Task: estimate the r²SCAN+rVV10 result for a surface Mo atom (bonded to 2 O and 10 Mo, and to O of the adsorbate; 1.1 Å below the adsorbate-free surface's top heavy atom) beside the adsorbed product of the step MeOH → OMe* + H* (MeOH dissociates at a bond to H) on Mo(110), with half a layer of O in threefold hollows (2×1) (coverage 0.89 per nm²) (remark: the product may have lower forms).
Answer: shortest bond length Mo-O 2.04 Å, longest bond length Mo-O 2.07 Å, shortest bond length Mo-Mo 2.68 Å, longest bond length Mo-Mo 3.16 Å and bond length Mo-O (to the adsorbate) 2.19 Å